First-principles data

We ran r2SCAN+rVV10//rev-vdW-DF2 on Cu(CH3C(O)CHC(CH2)O)(acac) adsorbed on Al-terminated θ-CuAl2(001) (acac: acetylacetonate) (remark: the same calculation in rev-vdW-DF2 missed its lab check; the surface itself rearranges; a bond is so stretched that an adsorbate may be little more than its pieces) and found that its formation energy (against Cu(s), CH4(g), H2O(g) and H2(g)) is 8.07 eV. We ran HISS on interstitial O2 in a-InGaZnO4 (cooling rate 270 K/ps) (at a site beside a void where it rests at charge 0 as a triplet O2 molecule, with O bonded to In at 2.60 Å, and O bonded to Zn at 2.37 Å, Fermi level at the conduction band minimum, against O2 gas) (remark: a learned potential made the glass; not checked against measurements, and a related check on crystals missed; without dispersion; one site in one model) and found that its formation energy (charge 0) is 1.32 eV, its formation energy (charge -1) is -0.25 eV and its formation energy (charge -2) is -1.28 eV. We ran HSE06-D3(BJ)//r2SCAN+rVV10 on the reaction O-H* + Hf(NMe2)4 → O-Hf(NMe2)3* + HNMe2 (Hf(NMe2)4 = tetrakis(dimethylamido)hafnium) at a full inhibitor layer of aniline (bound by aniline + OH* → C6H6N* + H2O; 4.2 per nm²), less one molecule per cell, on amorphous HfO2 with 6.7 OH per nm² (1.19 nm² cell) (remark: not checked against measurements; a surface atom is drawn up, over an unknown barrier; an unconfirmed saddle; one patch of a glass that a learned potential made) and found that its transition-state energy (relative to the separated reactants) is 0.35 eV, its activation barrier (from the adsorbed state) is 1.36 eV and its shift of the transition-state energy by the inhibitor (inhibited less uninhibited surface, each at its best site) is 2.41 eV. When the Si–C cleavage reaction SiF3–CH3 + H2O in aqueous solution (ethylenediamine-assisted, cluster model of low-k OSG) (microsolvated by 3 extra waters, 1 mol/L etchant, associative route) is calculated with ωB97M-V/SMD//B3LYP-D4 (remark: this method missed its lab check; in ωB97M-V/SMD it lies below a neighboring minimum, so is no barrier from that side), the Gibbs energy of the first transition state relative to the separated reactants (Si-O forms and H transfer, 25 °C) is 30.3 kJ/mol. When an O atom (neighbours Ga at 1.95 Å (which has 6 O), In at 2.12 Å (5 O), Zn at 2.18 Å (5 O), In at 2.27 Å (5 O); 2.4 Å from the defect) at interstitial H (charge -1; as H on metal; nearest metals Zn at 1.8 Å, In at 1.8 Å, Ga at 2.5 Å, Ga at 3.1 Å and In at 3.2 Å) in amorphous In-Ga-Zn-O (In:Ga:Zn = 2:2:1) is calculated with HSE06 ΔSCF on r2SCAN geometries (remark: not checked against measurements; a learned potential made the glass; usually not the lowest form at this charge; without the cell's charged background, about 0.2 eV higher per unit of positive charge), the core-level O 1s binding-energy shift (relative to its element's mean in the defect-free film) is -0.58 eV. We ran r2SCAN ΔSCF on r2SCAN+rVV10 geometries on a Si atom (in C3H9Si; bonded to 3 C, and to Si of the surface) of reacted SiMe3F (split into C3H9Si (on Si) and F (on Si)) on Si(100)-p(2×2) (clean, buckled dimers) (θ = 0.85 nm⁻²) (remark: its lab check passed, but had no case like this; other products may be lower) and found that its core-level Si 2p3/2 binding energy (from the vacuum level of the adsorbate-free surface, calibrated to one measured line) is 104.82 eV, its core-level Si 2p3/2 binding-energy shift (relative to the substrate's own line) is 0.58 eV, its initial-state part of the Si 2p3/2 shift (relative to the substrate's own line) is -0.49 eV and its final-state (screening) part of the Si 2p3/2 shift (relative to the substrate's own line) is 1.07 eV. We ran r2SCAN + dilute-defect thermodynamics on interstitial Si (Si_i) in VSi2 [P6_222] (remark: not checked against measurements) and found that its effective formation energy at low temperature (stoichiometric crystal) is 4.63 eV. We ran optB86b-vdW on r2SCAN geometries on Ti impurity in MoSi2 [I4/mmm] (rich limits from the elemental reference phases or the onset of spontaneous vacancy formation, neglecting secondary compound phases) (remark: the same calculation in r2SCAN missed its lab check; may not be converged with the cell's size; this route is in doubt) and found that its equilibrium activation energy of diffusion by Mo vacancies, from its most stable site (Mo-rich) is 9.49 eV and its equilibrium activation energy of diffusion by Mo vacancies, from its most stable site (Si-rich) is 8.01 eV. When the etch step (*O)2Si(CH3)2 + H2O(g) → (*O)2Si(CH3)(OH) + CH4(g) (H2O replacing CH3) on a-SiO2 surface at a coverage of 4.1 Si-CH3 nm⁻² (central Si with r(Si–O) = 1.64, 1.65 Å and r(Si–C) = 1.84, 1.85 Å before reaction, scissile bond 1.85 Å, A_cell = 1.45 nm²) is calculated with r2SCAN+rVV10 (remark: may include the release of crowding strain; one patch of a glass that a learned potential made; one site of one small amorphous model), the zero-point correction to the reaction energy (from the separated reactants to the separated products) is 0.03 eV. We ran r2SCAN+rVV10 on wurtzite AlN with Mg on 4.17% of the cation sites and Si on 4.17% of the cation sites (stress-free, one quasi-random Al44Mg2Si2N48 cell) and found that its volume per cation site is 20.79 Å³, its c/a ratio is 1.602 and its mean internal parameter u is 0.3816. When the gas-phase reaction Re(CF3)(CO)5 → Re(CO)5 + CF3 is calculated with a collision-limit estimate on PBE0-D3(BJ) (remark: not checked against measurements), the log10 of an upper bound on the high-pressure rate constant in s⁻¹ (200 °C) is -9.2, the log10 of an upper bound on the high-pressure rate constant in s⁻¹ (300 °C) is -4.3 and the log10 of an upper bound on the high-pressure rate constant in s⁻¹ (400 °C) is -0.9. When the gas-phase dissociation SiMe3(NHSiMe3) → SiMe2(NHSiMe3) + CH3 is calculated with CCSD(T)//ωB97X-D3(BJ) (remark: not checked against measurements), the bond dissociation energy at 0 K is 3.93 eV. When the reaction O-H* + Mo(NtBu)2(NMe2)2 → O-Mo(NtBu)2(NMe2)* + HNMe2 (Mo(NtBu)2(NMe2)2 = bis(tert-butylimido)bis(dimethylamido)molybdenum) at a full inhibitor layer of butylphosphonic acid (bound by BuPO3H2 + OH* → PC4H10O3* + H2O; 5.4 per nm²), less one molecule per cell, on amorphous Al2O3 with 7.2 OH per nm² (1.11 nm² cell) is calculated with rev-vdW-DF2//r2SCAN+rVV10 (remark: not checked against measurements; crowded by its periodic images; from a constrained structure, not a true saddle; one patch of a glass that a learned potential made; the reference layer relaxed to a lower form; the slab has a lower form), the activation barrier (from the adsorbed state) is 9.03 eV. We ran RPBE on an O vacancy near the interface of SiO2 on relaxed Si0.25Ge0.75(001) (0.1 Å into the Si0.25Ge0.75 from interface 1, total charge 0, reaction: Si-Si + H2 → Si-H + H-Si) (remark: one path at one site in one model; the reactants have a lower arrangement; not checked against measurements) and found that its forward barrier is 1.53 eV and its reaction energy (final less initial state) is -0.02 eV. When Al on Zr's site in monoclinic ZrO2 [P21/c] (net spin 1 μB at charge 0 and 0 μB at charge -1) is calculated with DFT (r2SCAN) (remark: the same atoms are lower as another defect; such energies were too low in their lab check), the vertical emission energy if radiative (electron capture at charge 0) is 2.80 eV. We ran PBE0-D3(BJ) on the gas-phase reaction SiF3(NHtBu) → SiF3(NH2) + Me2C=CH2 (remark: not checked against measurements) and found that its reaction enthalpy at 298 K is 71.8 kJ/mol and its reaction entropy at 298 K and 1 bar is 185 J/(mol K).